[r2SCAN] cubic antiperovskite Ca3GeO, at 1 GPa: onset of strong absorption (10 per μm) = 1.116 eV, reflectance at 589 nm = 34.38 %, refractive index at 589 nm = 3.294, extinction coefficient at 589 nm = 1.281, refractive index at 193 nm = 1.093, extinction coefficient at 193 nm = 1.474
[r2SCAN] BeZrIrAl (F-43m): onset of strong absorption (10 per μm) = 1.483 eV, reflectance at 589 nm = 50.30 %, refractive index at 589 nm = 5.155, extinction coefficient at 589 nm = 1.898, refractive index at 193 nm = 1.637, extinction coefficient at 193 nm = 2.360
[HSE06] K2HfHF5 (Amm2), at 16 GPa: onset of strong absorption (10 per μm) = 7.363 eV, reflectance at 589 nm = 5.310 %, refractive index at 589 nm = 1.599, extinction coefficient at 589 nm = 0.000, extinction coefficient at 193 nm = 0.000
[HSE06] HfPtS3Te (P3m1), +4.5% [0001] uniaxial strain: onset of strong absorption (10 per μm) = 1.766 eV, reflectance at 589 nm = 39.99 %, refractive index at 589 nm = 3.623, extinction coefficient at 589 nm = 1.667, refractive index at 193 nm = 2.472, extinction coefficient at 193 nm = 1.935
[rev-vdW-DF2] InAl3S4 (P63mc): onset of strong absorption (10 per μm) = 2.740 eV, reflectance at 589 nm = 25.52 %, refractive index at 589 nm = 3.042, extinction coefficient at 589 nm = 0.014, refractive index at 193 nm = 1.968, extinction coefficient at 193 nm = 2.557
[r2SCAN+rVV10] As4Se2S3 (C2/c), -1.2% [100] uniaxial strain: onset of strong absorption (10 per μm) = 1.743 eV, reflectance at 589 nm = 35.85 %, refractive index at 589 nm = 3.731, refractive index at 193 nm = 1.966, extinction coefficient at 193 nm = 1.802
[PBEsol] Bi6O8Te (R-3): onset of strong absorption (10 per μm) = 2.199 eV, reflectance at 589 nm = 34.27 %, refractive index at 589 nm = 3.809, extinction coefficient at 589 nm = 0.234, refractive index at 193 nm = 1.595, extinction coefficient at 193 nm = 1.654
[r2SCAN] ordered Hf0.25Zr0.25Ti0.5O2 (P-42m): onset of strong absorption (10 per μm) = 3.163 eV, reflectance at 589 nm = 20.28 %, refractive index at 589 nm = 2.639, extinction coefficient at 589 nm = 0.000, refractive index at 193 nm = 2.447, extinction coefficient at 193 nm = 1.289
[QSGW] Y2Se3 (P-3m1), shear strain of +2.25% between the [1-100] and [0001] directions: onset of strong absorption (10 per μm) = 3.021 eV, reflectance at 589 nm = 25.77 %, refractive index at 589 nm = 3.062, extinction coefficient at 589 nm = 0.000, refractive index at 193 nm = 2.226, extinction coefficient at 193 nm = 2.140
[revTPSS] PbGe3Te4 (Pm) (remark: doubtful: the cells may differ in a second way, such as a distortion that only some of them made, so their differences needn't come from the stated change): onset of strong absorption (10 per μm) = 1.025 eV, reflectance at 589 nm = 60.83 %, refractive index at 589 nm = 4.985, extinction coefficient at 589 nm = 3.885, refractive index at 193 nm = 0.859, extinction coefficient at 193 nm = 1.888
[r2SCAN0] AgScS2O8 (C2/m): onset of strong absorption (10 per μm) = 7.537 eV, reflectance at 589 nm = 5.326 %, refractive index at 589 nm = 1.600, extinction coefficient at 589 nm = 0.000, refractive index at 193 nm = 1.786, extinction coefficient at 193 nm = 0.004
[r2SCAN] Ni2GeO4 (Fd-3m), at 7.5 GPa: onset of strong absorption (10 per μm) = 2.846 eV, reflectance at 589 nm = 15.38 %, refractive index at 589 nm = 2.290, extinction coefficient at 589 nm = 0.000, extinction coefficient at 193 nm = 0.738
[PBEsol] Li2CdSiS2Se2 (Fmm2): onset of strong absorption (10 per μm) = 3.089 eV, reflectance at 589 nm = 20.77 %, refractive index at 589 nm = 2.675, extinction coefficient at 589 nm = 0.011, refractive index at 193 nm = 2.425, extinction coefficient at 193 nm = 1.444
[mBJ] GeSiO3 (Pm-3m), keeping the GeTiO3 lattice: onset of strong absorption (10 per μm) = 3.860 eV, reflectance at 589 nm = 17.74 %, refractive index at 589 nm = 2.455, extinction coefficient at 589 nm = 0.000, refractive index at 193 nm = 1.935, extinction coefficient at 193 nm = 1.883
[TPSSh] Mg2PbZnTe4 (Pm), +1.5% [100] uniaxial strain, lateral dimensions fixed: onset of strong absorption (10 per μm) = 2.471 eV, reflectance at 589 nm = 28.07 %, refractive index at 589 nm = 3.253, extinction coefficient at 589 nm = 0.040, refractive index at 193 nm = 1.658, extinction coefficient at 193 nm = 2.130
[LAK] CdNb2O6 (C2/m), under biaxial strain of -3.6% in the (001) plane: onset of strong absorption (10 per μm) = 4.706 eV, reflectance at 589 nm = 14.36 %, refractive index at 589 nm = 2.220, extinction coefficient at 589 nm = 0.000, refractive index at 193 nm = 2.258, extinction coefficient at 193 nm = 1.425
[PBEsol] CaLaBiZrO6 (R3): onset of strong absorption (10 per μm) = 3.856 eV, reflectance at 589 nm = 17.16 %, refractive index at 589 nm = 2.415, extinction coefficient at 589 nm = 0.000, refractive index at 193 nm = 2.061, extinction coefficient at 193 nm = 1.686
[PBEsol] KTaF6 (R-3m): onset of strong absorption (10 per μm) = 6.559 eV, reflectance at 589 nm = 4.004 %, refractive index at 589 nm = 1.500, extinction coefficient at 589 nm = 0.000, refractive index at 193 nm = 2.056, extinction coefficient at 193 nm = 0.029
[r2SCAN] VInF3 (Pm-3m): onset of strong absorption (10 per μm) = 3.540 eV, reflectance at 589 nm = 12.77 %, refractive index at 589 nm = 2.110, extinction coefficient at 589 nm = 0.059, refractive index at 193 nm = 1.540, extinction coefficient at 193 nm = 0.852
[evGW@r2SCAN] Li2BaSiO4 (I-42m), under biaxial strain of +1% in the (100) plane: onset of strong absorption (10 per μm) = 8.928 eV, reflectance at 589 nm = 5.898 %, refractive index at 589 nm = 1.641, extinction coefficient at 589 nm = 0.000, refractive index at 193 nm = 1.782, extinction coefficient at 193 nm = 0.000
[HSE06] β-PbO (Pbcm), -1% [010] uniaxial strain: onset of strong absorption (10 per μm) = 3.491 eV, reflectance at 589 nm = 18.47 %, refractive index at 589 nm = 2.507, extinction coefficient at 589 nm = 0.000, refractive index at 193 nm = 1.927, extinction coefficient at 193 nm = 1.476; vs experiment: unstrained PbO (massicot, Pbcm): refractive index = 2.51 (at 589 nm)
[PBEsol] CaTiP2O8 (C2/m), +1.2% biaxial strain in the (100) plane: onset of strong absorption (10 per μm) = 3.120 eV, reflectance at 589 nm = 13.31 %, refractive index at 589 nm = 2.149, extinction coefficient at 589 nm = 0.000, refractive index at 193 nm = 1.786, extinction coefficient at 193 nm = 0.344
[r2SCAN] Sb2SeO6 (Ccce): onset of strong absorption (10 per μm) = 3.221 eV, reflectance at 589 nm = 19.86 %, refractive index at 589 nm = 2.608, extinction coefficient at 589 nm = 0.002, refractive index at 193 nm = 2.157, extinction coefficient at 193 nm = 1.754
[HSE06] Bi2PbO5 (Cmc21), keeping the Bi2GeO5 lattice: onset of strong absorption (10 per μm) = 3.016 eV, reflectance at 589 nm = 19.65 %, refractive index at 589 nm = 2.593, extinction coefficient at 589 nm = 0.006, refractive index at 193 nm = 2.669, extinction coefficient at 193 nm = 0.754